{"compound": "TaNpO4", "space_group": "C2/c", "method": "HSE06", "computed band-gap energy [eV]": 2.23}
{"compound": "Al8Cr4La", "space_group": "I4/mmm", "method": "r²SCAN", "computed band-gap energy [eV]": 0.00}
{"compound": "Ni36Zn3CuO40", "space_group": "P-1", "method": "r2SCANh", "computed band-gap energy [eV]": 2.13}
{"compound": "Hg3Cu2S4", "space_group": "Pbcn", "method": "HSE06", "computed band-gap energy [eV]": 1.19}
{"compound": "MgSbF5", "space_group": "P2_1/c", "method": "G0W0 with spin-orbit coupling", "computed band-gap energy [eV]": 7.60}
{"compound": "Ca3Ga3NbSi2O14", "space_group": "P321", "method": "HSE06", "computed band-gap energy [eV]": 5.41}
{"compound": "InIrLu2", "space_group": "Fm-3m", "method": "r²SCAN", "computed band-gap energy [eV]": 0.00}
{"compound": "BiGa2P", "space_group": "I-42d", "method": "r²SCAN", "computed band-gap energy [eV]": 0.14}
{"compound": "rhombohedral Sn2K2O3", "method": "rev-vdW-DF2", "computed band-gap energy [eV]": 1.11}
{"compound": "perovskite strontium stannate", "space_group": "Pnma", "measured": "band gap 4.27 eV (orthorhombic perovskite, indirect)", "method": "HSE06", "computed band-gap energy [eV]": 3.62}
{"compound": "In2Ag2TeSe3", "space_group": "C2", "method": "HSE06", "computed band-gap energy [eV]": 0.93}
{"compound": "W5Y36SbO72", "space_group": "P-1", "method": "HSE06", "computed band-gap energy [eV]": 0.00}
{"compound": "Sr4SnN4", "space_group": "P-1", "method": "HSE06", "computed band-gap energy [eV]": 1.67}
{"compound": "tuite (tricalcium phosphate)", "method": "r2SCAN+rVV10", "computed band-gap energy [eV]": 6.32}
{"compound": "epsilon-VO(PO4)", "space_group": "Cc", "method": "GW (G₀W₀@r2SCAN)", "computed band-gap energy [eV]": 3.74}
{"compound": "H5BNCl", "space_group": "Cmc2_1", "method": "DD-r2SCANH", "computed band-gap energy [eV]": 9.39}
{"compound": "In2SbSe", "space_group": "I41/amd", "method": "r2SCAN+rVV10", "computed band-gap energy [eV]": 0.00}
{"compound": "Hf7Ba2O16", "space_group": "R-3", "method": "HSE06", "computed band-gap energy [eV]": 5.70}
{"compound": "SnTiO4", "space_group": "P-42_1m", "system": "no spin", "method": "HSE06", "computed band-gap energy [eV]": 3.68}
{"compound": "MoY3O7", "space_group": "C222_1", "method": "r2SCAN+U", "computed band-gap energy [eV]": 1.07}
{"compound": "Ti2AsTe2", "space_group": "R-3m", "method": "GGA-PBEsol", "computed band-gap energy [eV]": 0.00}
{"compound": "Cs2W(O2)4", "space_group": "P21/c", "method": "G0W0 with spin-orbit coupling", "computed band-gap energy [eV]": 5.47}
{"compound": "CrCaTeO6", "space_group": "P312", "method": "HSE06", "computed band-gap energy [eV]": 2.76}
{"compound": "HfTeSe4", "space_group": "Cmc2_1", "method": "HSE06", "computed band-gap energy [eV]": 0.69}